{"formula": "orthorhombic francium cadmium telluride (Fr2CdTe2)", "sg": "Ibam", "xc": "DFT-HSE06", "theoretical smallest direct gap [eV]": 2.422}